Computed values

Dy2MgS4 (Pbam) was studied in r2SCAN, where its shear modulus μ equals 38 GPa and its modulus of elasticity equals 98 GPa.
Within r2SCAN+rVV10, rhombohedral AgBiSe2 is found to have a shear modulus μ of 22 GPa and a modulus of elasticity of 60 GPa.